Calculated properties

TS2 for Si–N bond cleavage in Si(NHSiH$_{3}$)(OH)$_{2}$–NHSiH$_{3}$ (silicon nitride cluster model) by HF$_{2}$⁻ in water (3 further explicit waters, etchant at 1 mol/L, associative path; at this point: Si-N breaks) was studied in B3LYP-D4/C-PCM, where its length of the Si–N bond to the leaving group equals 2.547 Å and its modulus of the imaginary frequency ω$_{i}$ equals 113 cm⁻¹.

the gas-phase reaction Si(CH3)2(N(CH3)2)2 + Si(NH2)4 → Si(CH3)2(N(CH3)2)(NHSi(NH2)3) + HN(CH3)2 (second reactant: a molecular model of an amino group; surface modeled: silicon nitride) was studied in ωB97X-D3(BJ), where its new Si–N bond length in the first product equals 1.72 Å, its first-product Mayer bond order for the newly created Si–N bond equals 1.12, its first-product Hirshfeld net charge on the reaction-site Si equals 0.44 e, its length of the newly formed H–N bond in the second product equals 1.01 Å and its Mayer bond order of the new H-N bond in the second product equals 0.98.